Calculated properties

| Compound | Space group | Method | Energy to give off H2 by the RPA [eV per molecule] |
|---|---|---|---|
| Ca4Mg3H14 | P-62m | the RPA on a reaction (on r²SCAN's orbitals) | 0.82 |